Calculated properties

Crystal  System  Method  Remark  Minimum segregation energy over all sites, relative to the most stable bulk Cu site (negative if bound) [eV]
Ni-decorated Σ5 (310)[001] symmetric tilt GB in face-centred cubic Cu  1.24 solute atoms per nm²  r2SCAN meta-GGA  this method missed its lab check; the solute's site lies off the boundary plane  0.00